Computed values

rev-vdW-DF2 run on IrH(CO) on Ir(111) finished: shortest iridium-iridium bond from adsorbate to surface = 2.54 Å, d_min(H–Ir), adsorbate H to surface Ir = 1.68 Å, Ir–C bond length in the adsorbate = 1.84 Å, C–O bond length in the adsorbate = 1.16 Å, Ir–H bond length in the adsorbate = 1.92 Å